[PBEsol] Ca1 Li2 Na2 P2 [R-3m, no. 166], uniaxial [1-100] strain of -2.4%, laterally clamped: lowest optical phonon frequency at Γ (imaginary shown as negative) = 135.1 cm^-1